Computed values

1. wurtzite GaN (P63mc), interstitial Au, charge +2, spin 1/2, about Cs symmetry, nucleus: Ga with 4 N at 1.88 to 2.22 Å, 1 Au at 2.33 Å and 3 Ga at 2.57 to 2.73 Å, part of the defect, 3.54 Å from the atom with the most spin: PBEsol on HSE06 geometries (remark: the isotropic part lacks core polarization) isotropic ⁶⁹Ga hyperfine coupling a 6.14 MHz, axial ⁶⁹Ga hyperfine coupling b (A∥ = a + 2b) -0.68 MHz